We ran PBEsol on HSE06 geometries on the magnesium-magnesium pair (Mg_{Si}–Mg_{Si}) in 4H-SiC (P6_3mc, no. 186) (4H polytype, charge 0, spin 2, on the hexagonal site of Si and the quasi-cubic site of Si, about C1 symmetry, nucleus: Mg with 4 C at 2.05 to 2.15 Å, part of the defect, 2.09 Å from the atom with the most spin) (remark: a state with opposed spins is lower; the ground state is unsure) and found that its quadrupole coupling eQVzz/h of ²⁵Mg is -10.1 MHz and its net spin on the atom (in its Voronoi cell) is 0.079 electrons.

We ran r2SCAN on HSE06 geometries on the vacancy-nitrogen pair (v_{Mg}–N_{O}) in MgO (Fm-3m, no. 225) (charge 0, spin 1/2, about Cs symmetry, nucleus: Mg with 5 O at 1.96 to 2.14 Å and 1 N at 2.10 Å, 2.1 Å from the atom with the most spin) (remark: this charge is never the stable one) and found that its quadrupole coupling eQVzz/h of ²⁵Mg is -5.75 MHz and its net spin on the atom (in its Voronoi cell) is 0.032 electrons.

We ran r2SCAN on HSE06 geometries on the silicon-magnesium pair (Si_{B}–Mg_{B}) in BN (F-43m, no. 216) (charge +1, spin 1/2, about Cs symmetry, nucleus: Mg with 4 N at 1.82 to 1.85 Å, part of the defect, 1.84 Å from the atom with the most spin) and found that its quadrupole coupling eQVzz/h of ²⁵Mg is 9.32 MHz and its net spin on the atom (in its Voronoi cell) is 0.024 electrons.

When the magnesium-fluorine pair (Mg_{Hf}–F_{O}) in HfZrO4 (Pc, no. 7) (polar orthorhombic phase, Hf and Zr in alternate (001) planes, charge 0, spin 1/2, on the O site with 1 Hf and 2 Zr at a mean 2.11 Å, about C1 symmetry, nucleus: Mg with 6 O at 2.09 to 2.34 Å and 1 F at 2.28 Å, part of the defect, 2.1 Å from the atom with the most spin) is calculated with PBEsol on HSE06 geometries (remark: this charge is never the stable one), the quadrupole coupling eQVzz/h of ²⁵Mg is 8.52 MHz and the net spin on the atom (in its Voronoi cell) is -0.004 electrons.